| Compound | Space group | Case | Method | Remark | Zr 3d EB(defective) − EB(pristine) in the initial-state picture for an atom 3.2 Å from the defect centre [eV] | Zr 3d EB(defective) − EB(pristine) in the initial-state picture for an atom 5.5 Å from the defect centre [eV] |
|---|---|---|---|---|---|---|
| HZO | Pc, #7 | substitutional scandium on the hafnium site neighboring a vacant oxygen site, polar orthorhombic phase, Hf and Zr in alternate (001) planes, charge +1, on the O site with 2 Hf at 2.04 to 2.13 Å and 1 Zr at 2.17 Å | r²SCAN | such values missed their lab check, which had only other elements | 0.18 | 0.40 |